PBEsol gives TaVC in P3m1 a volume per atom of 12.2 Å^3/atom. r²SCAN+D3(BJ)-ATM gives In₂SeS in Pmn2₁ a volume per atom of 25.5 Å^3/atom. PBEsol gives TiNbSi₄ in F222 a volume per atom of 14.1 Å^3/atom. r²SCAN+SOC gives B₆N₃SbP₂ in P31m a volume per atom of 9.7 Å^3/atom.